First-principles data

- Na$_{2}$CuF$_{4}$ [P2$_{1}$/c]: r²SCAN+U mass density 3.68 g/cm3, energy relative to the most stable decomposition products -18 meV per atom
- CuGaTeS [I2$_{1}$2$_{1}$2$_{1}$]: r²SCAN+rVV10 mass density 5.42 g/cm3, energy relative to the most stable decomposition products 64 meV per atom, cohesive energy E$_{c}$ 3.64 eV atom⁻¹
- InSn$_{2}$S$_{4}$ [Cmmm]: r²SCAN+rVV10 mass density 4.79 g/cm3, energy relative to the most stable decomposition products 56 meV per atom, cohesive energy E$_{c}$ 3.68 eV atom⁻¹, DOS at E$_{F}$ 0.26 per eV per atom
- Zr3Al3N [Fd-3m]: r2SCAN mass density 5.32 g/cm3, energy relative to the most stable decomposition products 38 meV per atom, cohesive energy E$_{c}$ 5.60 eV atom⁻¹, DOS at E$_{F}$ 0.47 per eV per atom
- Zr2As3Se [P4mm]: PBEsol mass density 7.12 g/cm3, energy relative to the most stable decomposition products 27 meV per atom, DOS at E$_{F}$ 0.22 per eV per atom
- rhombohedral GdCr$_{3}$(BO$_{3}$)$_{4}$: r²SCAN+U mass density 4.66 g/cm3, energy relative to the most stable decomposition products 9 meV per atom
- Sr3CdIrO6 [R-3c]: r2SCAN mass density 7.04 g/cm3, energy relative to the most stable decomposition products -37 meV per atom, cohesive energy E$_{c}$ 4.99 eV atom⁻¹
- Sr$_{3}$CdO$_{4}$ [Pm$\bar{3}$m]: r²SCAN+rVV10 mass density 5.72 g/cm3, energy relative to the most stable decomposition products 40 meV per atom, cohesive energy E$_{c}$ 4.89 eV atom⁻¹